Calculations on rhombohedral CdGa₄P₄Se in R3m (+1% uniaxial deformation along [0001]) with GW (G0W0 from PBE) yield a computed band gap E_g of 1.99 eV.